{"compound": "Sc2MoAg", "space_group": "P4/mmm", "method": "r²SCAN", "N_3d(E_F) of Sc in states/(eV·Sc atom)": 0.66, "N_4d(E_F) of Mo in states/(eV·Mo atom)": 1.26, "N_4d(E_F) of Ag in states/(eV·Ag atom)": 0.042}
{"compound": "InGa5As4", "space_group": "R3m", "method": "r2SCAN+rVV10", "N_5s(E_F) of In in states/(eV·In atom)": 0.022, "N_5p(E_F) of In in states/(eV·In atom)": 0.28, "N_4s(E_F) of Ga in states/(eV·Ga atom)": 0.010, "N_4p(E_F) of Ga in states/(eV·Ga atom)": 0.065, "N_4s(E_F) of As in states/(eV·As atom)": 0.002, "N_4p(E_F) of As in states/(eV·As atom)": 0.016}
{"compound": "ScFe4P12", "space_group": "Im-3", "method": "r²SCAN", "N_3d(E_F) of Sc in states/(eV·Sc atom)": 0.098, "N_3d(E_F) of Fe in states/(eV·Fe atom)": 0.72, "N_3p(E_F) of P in states/(eV·P atom)": 0.23}
{"compound": "Sr3Au2Zn2P4", "space_group": "P-3m1", "method": "r²SCAN", "N_4d(E_F) of Sr in states/(eV·Sr atom)": 0.091, "N_5d(E_F) of Au in states/(eV·Au atom)": 0.009, "N_3d(E_F) of Zn in states/(eV·Zn atom)": 0.001, "N_3p(E_F) of P in states/(eV·P atom)": 0.022}
{"compound": "Sc6GeP2S3", "space_group": "C2/m", "method": "r²SCAN", "N_3d(E_F) of Sc in states/(eV·Sc atom)": 0.48, "N_4s(E_F) of Ge in states/(eV·Ge atom)": 0.002, "N_4p(E_F) of Ge in states/(eV·Ge atom)": 0.13, "N_3p(E_F) of P in states/(eV·P atom)": 0.059, "N_3p(E_F) of S in states/(eV·S atom)": 0.055}
{"compound": "Cu3Au12Zn", "space_group": "P4/mmm", "method": "r²SCAN", "N_3d(E_F) of Cu in states/(eV·Cu atom)": 0.069, "N_5d(E_F) of Au in states/(eV·Au atom)": 0.10, "N_3d(E_F) of Zn in states/(eV·Zn atom)": 0.003}
{"compound": "La2Pd4CuGe3", "space_group": "P-4m2", "method": "r²SCAN", "N_5d(E_F) of La in states/(eV·La atom)": 0.72, "N_4f(E_F) of La in states/(eV·La atom)": 0.085, "N_4d(E_F) of Pd in states/(eV·Pd atom)": 0.29, "N_3d(E_F) of Cu in states/(eV·Cu atom)": 0.14, "N_4s(E_F) of Ge in states/(eV·Ge atom)": 0.045, "N_4p(E_F) of Ge in states/(eV·Ge atom)": 0.56}
{"compound": "Ti2AlSb3", "space_group": "P-4m2", "method": "r²SCAN", "N_3d(E_F) of Ti in states/(eV·Ti atom)": 0.88, "N_3p(E_F) of Al in states/(eV·Al atom)": 0.22, "N_5s(E_F) of Sb in states/(eV·Sb atom)": 0.008, "N_5p(E_F) of Sb in states/(eV·Sb atom)": 0.15}
{"compound": "Zr2TaIn", "space_group": "P4/mmm", "method": "r²SCAN", "N_4d(E_F) of Zr in states/(eV·Zr atom)": 0.75, "N_5d(E_F) of Ta in states/(eV·Ta atom)": 1.34, "N_5s(E_F) of In in states/(eV·In atom)": 0.017, "N_5p(E_F) of In in states/(eV·In atom)": 0.47}
{"compound": "Bi4CoFe3O8(AsO4)4", "space_group": "P-1", "method": "r2SCAN+U", "N_6s(E_F) of Bi in states/(eV·Bi atom)": 0.24, "N_6p(E_F) of Bi in states/(eV·Bi atom)": 0.052, "N_3d(E_F) of Co in states/(eV·Co atom)": 0.054, "N_3d(E_F) of Fe in states/(eV·Fe atom)": 0.080, "N_4s(E_F) of As in states/(eV·As atom)": 0.004, "N_4p(E_F) of As in states/(eV·As atom)": 0.006}
{"compound": "Hf4Zr2In3C3", "space_group": "C2/c", "method": "r²SCAN", "N_5d(E_F) of Hf in states/(eV·Hf atom)": 0.37, "N_4d(E_F) of Zr in states/(eV·Zr atom)": 0.39, "N_5s(E_F) of In in states/(eV·In atom)": 0.029, "N_5p(E_F) of In in states/(eV·In atom)": 0.11, "N_2p(E_F) of C in states/(eV·C atom)": 0.028}
{"compound": "copper manganite", "space_group": "I41/amd", "method": "r2SCAN+U", "N_3d(E_F) of Cu in states/(eV·Cu atom)": 0.71, "N_3d(E_F) of Mn in states/(eV·Mn atom)": 0.25, "N_2p(E_F) of O in states/(eV·O atom)": 0.22}